Simulation summary

[DFT (PBEsol)] Ni4ZnO5(100) slab (space group C2/m), d_slab = 12.8 Å (remark: not the ground state; doubtful): calculated band gap = 0.00 eV